PtNi3Ge2Si2 [Pm], neutral Pt self-interstitial (Pt_i), 32-atom cell by r²SCAN -> DOS within ~0.4 eV of EF 0.296 states/eV per atom